{"formula": "anatase TiO2 with 1 Ba for Ti and 1 O vacancy in 16 formula units", "case": "lowest arrangement found, stress-free, space group P1, the ideal anatase cell's axes a ≤ b", "xc": "PBEsol", "remark": "not checked against measurements; the anatase cell is partly reconstructed; functionals disagree on whether it's polar; includes local shifts around the defects", "average polar shift of Ti in the a direction [Å]": 0.007, "polar displacement parallel to b averaged over titanium sites [Å]": 0.044, "average c-axis polar displacement of titanium atoms [Å]": 0.044}
{"formula": "SiHCl3 adsorbed on the W(110) surface", "xc": "detailed balance with unit sticking on r²SCAN+rVV10//rev-vdW-DF2", "remark": "the same calculation in rev-vdW-DF2 missed its lab check on binding energies; some starts fell apart, so it may be short-lived", "log10(k_d/s⁻¹) for desorption at 200 °C": 9.0, "log10(k_d/s⁻¹) for desorption at 300 °C": 10.2, "log10(k_d/s⁻¹) for desorption at 400 °C": 11.0}
{"formula": "single oxygen solute atom on a substitutional site 4.4 Å below the (10-11) surface of ruthenium", "case": "O relaxes off the site", "xc": "BEEF-vdW on rescaled rev-vdW-DF2 geometries", "remark": "the same calculation in rev-vdW-DF2 missed its lab check on pure metals", "E_sub (O from H2O(g) − H2(g), Ru to Ru(s)) [eV]": 3.86}
{"formula": "gaseous RuI2(CO)", "case": "name: carbonyldiiodoruthenium", "xc": "ωB97M-V//ωB97X-D3(BJ)", "remark": "a ground state's spin is unsure", "cation energy change on optimisation from the neutral molecule's geometry [eV]": -0.19}
{"formula": "atomic F adsorbed on Al/Ni-terminated NiAl(110)", "xc": "RPBE//rev-vdW-DF2", "remark": "the same calculation in rev-vdW-DF2 missed its lab check on binding energies", "ΔG of adsorption at 200 °C and a pressure of 10 Pa, harmonic adsorbate model [eV]": -3.47, "ΔG of adsorption at 300 °C and a pressure of 10 Pa, harmonic adsorbate model [eV]": -3.27, "ΔG of adsorption at 400 °C and a pressure of 10 Pa, harmonic adsorbate model [eV]": -3.08}
{"formula": "α-cristobalite SiO2(101) with 4.9 single silanols per nm²", "case": "C atom (in C8H11O2Si; bonded to 3 H and O; one of 2 alike) of the adsorbed product of the step O-H* + SiPh(OMe)3 → O-SiPh(OMe)2* + MeOH, coverage 0.61 per nm²", "xc": "r²SCAN+rVV10", "remark": "the product may have lower forms", "internuclear distance of the carbon-hydrogen bond [Å]": 1.09, "internuclear distance of the carbon-oxygen bond [Å]": 1.44, "height relative to the topmost heavy atom of the surface before adsorption [Å]": 1.7}
{"formula": "hydrogenated amorphous carbon with 36 atomic percent hydrogen (simulated as C96H54)", "case": "one CO2 molecule, at one cell's lowest site, centred 2.8 Å from the nearest atom of the undisturbed glass, closest contact O to H 2.45 Å", "xc": "r²SCAN on r²SCAN+rVV10 geometries", "remark": "not checked against measurements; the glass is a bond-switching model; for the intact gas, which may also react with the glass", "E_sol (vs. free gas, < 0 if bound) [eV]": -0.15}
{"formula": "hydroxylated wurtzite ZnO(0001), OH_br density = 5.6 nm⁻² (br = bridging)", "case": "reaction O-H* + Zr(NMe2)4 → O-Zr(NMe2)3* + HNMe2 (first ligand exchange), 1.08 nm² cell", "xc": "r²SCAN+rVV10", "remark": "other bonds change too; the polar slab has an unscreened field", "d(H–N) at the TS (bond formed) [Å]": 1.39, "d(Zr–O) at the TS (bond formed) [Å]": 2.10, "TS bond length of the O–H bond that is cleaved [Å]": 1.15, "TS bond length of the Zr–N bond that is cleaved [Å]": 2.35, "lower-bound estimate of the transition structure's imaginary frequency [cm^-1]": 828}
{"formula": "antipolar Pbca phase of ZrO2 with Sr substituted on 3.12% of the cation sites and 1.56% of the O sites vacant for charge compensation", "case": "clamped to the polar phase's (001) plane at -3% biaxial strain, in its own lowest orientation, one quasi-random Zr31SrO63 cell", "xc": "HSE06 on r²SCAN+rVV10 geometries", "remark": "not checked against measurements", "energy relative to the polar orthorhombic Pca2_1 film [meV per formula unit]": -74.1}
{"formula": "rhombohedral yttrium oxyfluoride", "sg": "R-3m", "case": "interstitial ruthenium atom (Ru(i))", "xc": "DD-RSH-CAM", "remark": "a lower state may be missing; less sure for a partly filled d or f shell; the carriers may be the host's own; a charge may not be stable; the host's gap may be too wide; this method missed its lab check", "ε(+4/+3) − E_v [eV]": 1.85, "E_c − ε(+4/+3) [eV]": 6.68}
{"formula": "gas-phase reaction CH3CH2SH + Si(O)(OSiH3)3 → CH2CH2SH + Si(OH)(OSiH3)3", "case": "second reactant: a molecular model of a non-bridging oxygen, which is an Si-O radical; surface modeled: silica", "xc": "PW6B95-D3(BJ)//ωB97X-D3(BJ)", "remark": "not checked against measurements", "ΔH‡(298 K) relative to separated reactants on the doublet surface [kJ/mol]": -26.2}
{"formula": "amorphous Al2O3 with an amorphous ZrO2 overlayer", "case": "O atom (bonded to 1 Al at 1.84 Å and 3 Zr at 2.06 to 2.65 Å; 2.4 Å from the defect's centre; 0.6 Å into the amorphous ZrO2 from the interface) at an O vacancy (charge 0; 1.7 Å into the amorphous ZrO2 from the interface) in a stack", "xc": "PBEsol ΔSCF on HSE06 geometries", "remark": "atoms' shifts narrowly missed their lab check; one small model of the interface", "O 1s core-level shift with respect to the mean binding energy in the interior of a-ZrO2 without the defect [eV]": 0.45, "O 1s ΔBE (initial-state part, ref. mean BE inside a-ZrO2 without the defect) [eV]": 0.25, "core-hole screening part of the oxygen 1s XPS peak shift from the mean position inside the defect-free amorphous ZrO2 layer [eV]": 0.20}
{"formula": "polar orthorhombic (Pca21) HfO2 with Sr on 3.12% of the cation sites and compensating vacancies on 1.56% of the O sites", "case": "(001) film at -2% biaxial strain, one quasi-random Hf31SrO63 cell, single domain, axis 1 the long one and 3 along the polarization as counted from fluorite", "xc": "PBEsol", "remark": "not checked against measurements", "stiffness matrix element C11 [GPa]": 433, "stiffness matrix element C22 [GPa]": 377, "stiffness matrix element C33 [GPa]": 400, "stiffness matrix element C23 [GPa]": 141, "stiffness matrix element C13 [GPa]": 140, "stiffness matrix element C12 [GPa]": 189}
{"formula": "defect-free O site near the all-amorphous interface of SiO2 on InGaZnO4", "case": "0.8 Å into the amorphous InGaZnO4 from interface 1, total charge +1, reaction: O-H → H on another O, sought towards the channel's middle", "xc": "HSE06 + transition-state theory with a kT/h prefactor", "remark": "one path at one site in one model; may include a change elsewhere in the stack; not checked against measurements", "log10 of the ZPE-corrected forward rate constant in s⁻¹ at 125 °C": -1.0, "log10 of the ZPE-corrected forward rate constant in s⁻¹ at 400 °C": 4.9, "log10 of the backward rate constant in s⁻¹, including ZPE correction, at 125 °C": 7.6, "log10 of the backward rate constant in s⁻¹, including ZPE correction, at 400 °C": 10.0}
{"formula": "Ir(111)-(2×2)-O (θ = 1/4, fcc sites)", "case": "surface O atom (bonded to Ir, and to C of the adsorbate; 0.8 Å above the adsorbate-free surface's top heavy atom) beside intact adsorbed hexafluoroacetylacetone (enol), coverage 0.98 per nm²", "xc": "PBEsol ΔSCF on r²SCAN+rVV10 geometries", "remark": "its lab check passed, but had no case like this; a bond of the surface opens", "binding energy of the O 1s photoemission line (zero at the Fermi level, calibrated using one measured line) [eV]": 530.62}
{"formula": "step in which adsorbed CH3C(C)NCHC and adsorbed O react to give adsorbed CH2C(C)NCHC and adsorbed OH on Ni(111)", "xc": "harmonic transition-state theory on optB88-vdW//rev-vdW-DF2", "remark": "the same calculation in rev-vdW-DF2 missed its lab check on barriers", "log10 k_fwd (s⁻¹ per site, unit coverages) at 200 °C": -0.1, "log10 k_fwd (s⁻¹ per site, unit coverages) at 300 °C": 2.0, "log10 k_fwd (s⁻¹ per site, unit coverages) at 400 °C": 3.5, "log10 of the reverse rate constant in s⁻¹ at 300 °C, per site at unit coverages": 10.2}
{"formula": "Ga-Zn-O in the amorphous phase (Ga:Zn at. ratio 1:1)", "case": "O atom (neighbours Ga at 1.89 Å (which has 4 O), Ga at 1.94 Å (4 O), Zn at 2.05 Å (5 O), Ga at 2.26 Å (5 O); 3.7 Å from the defect) at an O vacancy holding one H (charge +1; as H on metal; the missing O was bonded to 2 Ga and 2 Zn; nearest metals Zn at 1.6 Å, Zn at 1.9 Å, Ga at 3.1 Å, Zn at 3.1 Å and Ga at 3.2 Å)", "xc": "r2SCAN", "remark": "such values missed their lab check; a learned potential made the glass; includes a lasting rearrangement of the glass", "¹⁷O NMR quadrupolar coupling parameter C_Q [MHz]": -3.88, "quadrupolar asymmetry parameter η_Q": 0.29}
{"formula": "Ta4N5", "sg": "I4/m", "xc": "RPBE//rev-vdW-DF2", "remark": "not checked against measurements", "Δ_fG at T = 200 °C, harmonic, referenced to Ta(s) + N2(g) at p(N2) = 1 bar [eV/atom]": -0.644, "Δ_fG at T = 300 °C, harmonic, referenced to Ta(s) + N2(g) at p(N2) = 1 bar [eV/atom]": -0.592, "Δ_fG at T = 400 °C, harmonic, referenced to Ta(s) + N2(g) at p(N2) = 1 bar [eV/atom]": -0.541}
{"formula": "hydroxylated monoclinic HfO2 (-111) facet with 2.3 terminal OH and 2.3 μ-OH groups per nm²", "case": "F atom (bonded to Mo; F-Mo 1.86 Å) of intact adsorbed MoF6, coverage 0.76 per nm²", "xc": "HSE06 ΔSCF on r²SCAN+rVV10 geometries", "remark": "its lab check passed, but had no case like this; partly dissociated, with a bond stretched by over 18%", "F 1s binding energy (referenced to the vacuum level of the adsorbate-free surface, calibrated to one measured line) [eV]": 689.76}
{"formula": "layered hexagonal (held flat) Al0.67Sc0.33N with Y on 2.08% of the cation sites", "case": "stress-free, one quasi-random Al31Sc16YN48 cell", "xc": "r²SCAN+rVV10", "remark": "not checked against measurements", "energy referenced to the wurtzite polymorph [meV per formula unit]": 77.5}
{"formula": "near-interface Ge dangling bond with three Ge–Si back bonds in the SiO2/unstrained Si0.75Ge0.25(001) system", "case": "0.6 Å into the Si0.75Ge0.25 from interface 2, Fermi level at the VBM of Si0.75Ge0.25, against H2 molecules", "xc": "HSE06", "remark": "one site in one model; not checked against measurements", "formation energy of the defect in charge state +1 relative to the same site passivated by hydrogen [eV]": 1.35, "formation energy of the defect in charge state 0 relative to the same site passivated by hydrogen [eV]": 1.02, "formation energy of the defect in charge state -1 relative to the same site passivated by hydrogen [eV]": 1.33}
{"formula": "the gas-phase ion-pair formation e⁻ + MnS → Mn⁺ + S⁻ + e⁻", "xc": "CCSD(T)//ωB97X-D3(BJ)", "remark": "not checked against measurements", "thermochemical onset at 0 K [eV]": 8.17}
{"formula": "aqueous GaF2(H2O)-OGa(OH)2(H2O) + HF2⁻ reaction (Ga–O cleavage, Ga2O3 cluster model)", "case": "3 further explicit waters, etchant at 1 mol/L, a path on which the metal first binds the new group", "xc": "ωB97M-V/SMD//B3LYP-D4", "remark": "this method missed its lab check; the change with temperature is unreliable; the metal has fewer neighbors than in many solids, so may react far more easily than its film; the metal may hold too few waters; ωB97M-V's barriers on metals are below measured ones; forms with a further bridge, which can be much lower, were left out", "Gibbs free energy of activation ΔG‡ at 80 °C for the greatest climb from the reactants or any previously reached minimum [kJ/mol]": 34.3, "decadic logarithm of the Eyring–Polanyi rate per bond in s⁻¹ at 80 °C with etchant at 1 mol dm⁻³": 7.8}
{"formula": "wurtzite Al0.75Sc0.25N with Ca on 6.25% of the cation sites and compensating vacancies on 2.08% of the N sites", "case": "stress-free, one quasi-random Al33Sc12Ca3N47 cell", "xc": "r²SCAN+rVV10", "remark": "this method missed its lab check", "electromechanical coupling factor kt² [%]": 20.2}
{"formula": "nitrided SiO2 on 4H-SiC(11-20)", "case": "Si atom (bonded to 1 N at 1.70 Å and 2 C at 1.81 to 1.83 Å; 0.0 Å from the defect's centre; 0.9 Å into the 4H-SiC from the interface) at a Si dangling bond (backed by two C and one N) (charge +1; 0.9 Å into the 4H-SiC from the interface) in a stack", "xc": "HSE06", "remark": "one small model of the interface", "IAO-derived net atomic charge q(Si) in the ground state [e]": 1.29}
{"formula": "monoclinic zirconia", "case": "rhenium incorporated on the zirconium sublattice (Re(Zr)), net spin 0 μB at charge -3 and 1 μB at charge -4, in a metastable form at charge -3", "xc": "HISS", "remark": "one charge is never the lowest (negative U); a lower electronic state was found; this method missed its lab check", "ε(−3/−4) − E_v [eV]": 4.84, "E_c − ε(−3/−4) [eV]": 1.29}
{"formula": "monoclinic P21/c HfO2 doped with 6.25% Ce on the cation sites", "case": "clamped to the polar phase's (001) plane at -1% biaxial strain, in its own lowest orientation, one quasi-random Hf30Ce2O64 cell", "xc": "HSE06 on r²SCAN+rVV10 geometries", "remark": "not checked against measurements", "calculated bandgap (counting any defect levels) [eV]": 4.24}
{"formula": "oxygen vacancy in amorphous In–Ga–Zn–O (In:Ga:Zn = 5:1:3)", "case": "mean over samples, Fermi level at the conduction band minimum, against ½O2", "xc": "DD-PBE0", "remark": "a learned potential made the glass; not checked against measurements", "E_form (q = +2, most stable site) [eV]": 2.08, "E_form (q = 0, most stable site) [eV]": 2.43}
{"formula": "wurtzite-structure AlN", "case": "(0001) film at -3% biaxial strain", "xc": "LDA", "remark": "not checked against measurements", "cell length a [Å]": 2.996, "unit-cell edge c [Å]": 5.028}
{"formula": "orthorhombic titanium disilicide", "sg": "Fddd", "case": "nickel diffusion via vacancies, on Ti's site, paired with a vacancy of Ti, axes a < b < c, rich limits set by the pure elements or spontaneous vacancies, ignoring other compounds", "xc": "RPBE on r²SCAN geometries", "remark": "the same calculation in r2SCAN missed its lab check; an upper bound; may be too low, as another hop didn't converge; diffusion in real samples may be far faster", "activation energy for diffusion including vacancy formation in the titanium-rich limit [eV]": 7.21, "activation energy for diffusion including vacancy formation in the silicon-rich limit [eV]": 5.66}
{"formula": "one excess H2O in molecular or dissociated (2 OH) form in a-InGaZnO (In/Ga/Zn = 3/2/1)", "case": "mean over sites beside voids", "xc": "r2SCAN", "remark": "a learned potential made the glass; not checked against measurements, and a related check on crystals missed", "E(2 OH) − E(intact molecule) [eV]": -0.55}
{"formula": "gaseous tetrakis(isocyanato)silane (Si(NCO)4)", "case": "Si atom (bonded to 4 N), isolated molecule", "xc": "r²SCAN on r²SCAN+rVV10 geometries", "ground-state q_Bader(Si) [e]": 3.19, "q_Bader(Si) with the core hole (hole charge included) [e]": 3.35}